{"formula": "orthorhombic Hf₂SiGeO₈", "sg": "Pmma", "xc": "N12", "directionally averaged hole effective mass (harmonic mean) [m_0]": 1.931}
{"formula": "Cu2ZrO3", "sg": "P21/m", "xc": "rVV10", "remark": "doubtful", "directionally averaged hole effective mass (harmonic mean) [m_0]": 3.555}
{"formula": "hydrogen bromide phase III", "case": "+2.4% biaxial strain parallel to (001), zero out-of-plane strain", "xc": "rev-vdW-DF2", "directionally averaged hole effective mass (harmonic mean) [m_0]": 1.289, "energy difference ΔE with respect to the unstrained lattice [meV/atom]": 0.635, "mean biaxial stress (tension positive) [GPa]": 0.280}
{"formula": "tetragonal CsMg₂Cd₂As₃", "sg": "P4mm", "xc": "WC", "directionally averaged hole effective mass (harmonic mean) [m_0]": 0.345, "total-energy difference E − E_P4̄m2 [meV/atom]": 15.81}
{"formula": "rhombohedral CB₄Cl₆O", "sg": "R3m", "case": "[0001]–[112̄0] shear strain: +1.5%", "xc": "rev-vdW-DF2", "remark": "doubtful: the result may have an error that comes from the set-up or the analysis", "directionally averaged hole effective mass (harmonic mean) [m_0]": 5.242}
{"formula": "monoclinic C₆H₉N₃S₂", "sg": "P2₁", "xc": "rVV10", "remark": "doubtful", "directionally averaged hole effective mass (harmonic mean) [m_0]": 3.254}
{"formula": "C8H8ClNO6", "sg": "P-1", "case": "at 4 GPa", "xc": "r2SCAN+D3(BJ)", "remark": "doubtful", "directionally averaged hole effective mass (harmonic mean) [m_0]": 3.013}
{"formula": "hexagonal NaAlO₂ (sodium aluminate)", "sg": "P6₃/mmc", "xc": "MS-PBEl", "remark": "doubtful", "directionally averaged hole effective mass (harmonic mean) [m_0]": 2.315}
{"formula": "orthorhombic barium disilicide", "case": "+1.5% biaxial strain parallel to (010), zero out-of-plane strain", "xc": "PBEsol", "directionally averaged hole effective mass (harmonic mean) [m_0]": 0.472, "energy difference ΔE with respect to the unstrained lattice [meV/atom]": 2.905, "mean biaxial stress (tension positive) [GPa]": 1.085}
{"formula": "C4H6N6O3", "sg": "C2/c", "xc": "rVV10", "remark": "doubtful", "directionally averaged hole effective mass (harmonic mean) [m_0]": 4.383}
{"formula": "triclinic C₃₂H₃₄N₂O₂S₂", "sg": "P1̄", "case": "at 4.5 GPa", "xc": "r2SCAN+rVV10", "remark": "doubtful", "directionally averaged hole effective mass (harmonic mean) [m_0]": 4.822}
{"formula": "orthorhombic Li₂Si₃O₇ (lithium trisilicate)", "sg": "Pbcm", "case": "+1.6% strain along the [100] axis, no transverse cell relaxation", "xc": "r²SCAN", "remark": "doubtful", "directionally averaged hole effective mass (harmonic mean) [m_0]": 4.537}
{"formula": "triclinic C₂H₆N₁₀S₂", "sg": "P1̄", "xc": "rVV10", "directionally averaged hole effective mass (harmonic mean) [m_0]": 1.533, "modulus of rigidity (Hill average) [GPa]": 8.30, "E_Hill [GPa]": 22.37, "Poisson's ratio (Voigt–Reuss–Hill average)": 0.347}
{"formula": "monoclinic C₄Cl₆Ge₂O₄Ru", "sg": "P2₁/c", "case": "at 3 GPa", "xc": "r2SCAN+D3(BJ)", "remark": "doubtful", "directionally averaged hole effective mass (harmonic mean) [m_0]": 3.203}
{"formula": "hexagonal La2O3", "sg": "P-3m1", "xc": "WC", "remark": "doubtful", "directionally averaged hole effective mass (harmonic mean) [m_0]": 1.899}
{"formula": "rhombohedral PTlF₆", "sg": "R3̄", "xc": "TASK", "directionally averaged hole effective mass (harmonic mean) [m_0]": 5.175}
{"formula": "Li2InICl2", "sg": "I-42m", "xc": "rMS-RPBEl", "directionally averaged hole effective mass (harmonic mean) [m_0]": 1.289}
{"formula": "orthorhombic OsC₄O₄", "sg": "Ibam", "xc": "rev-vdW-DF2", "directionally averaged hole effective mass (harmonic mean) [m_0]": 2.163}
{"formula": "CClN", "sg": "I4mm", "xc": "optB88-vdW", "remark": "doubtful", "directionally averaged hole effective mass (harmonic mean) [m_0]": 1.579}
{"formula": "tetragonal In₂GaAlO₄", "sg": "I4̄", "xc": "PBEsol", "directionally averaged hole effective mass (harmonic mean) [m_0]": 1.028}
{"formula": "CuInHf2O6", "sg": "R3", "xc": "TM", "remark": "doubtful", "directionally averaged hole effective mass (harmonic mean) [m_0]": 4.543}
{"formula": "ScInTeS5", "sg": "P1", "xc": "PBEsol", "directionally averaged hole effective mass (harmonic mean) [m_0]": 1.488}
{"formula": "rhombohedral CsHgN₃O₆", "sg": "R3", "case": "(0001)-plane biaxial strain: -3%", "xc": "TASK", "remark": "doubtful", "directionally averaged hole effective mass (harmonic mean) [m_0]": 1.308}
{"formula": "orthorhombic In₃Al₂B₃P₈", "sg": "P222", "case": "+2% biaxial strain parallel to (010), zero out-of-plane strain", "xc": "MS-B86bl", "directionally averaged hole effective mass (harmonic mean) [m_0]": 0.268, "energy difference ΔE with respect to the unstrained lattice [meV/atom]": 9.738, "mean biaxial stress (tension positive) [GPa]": 4.109}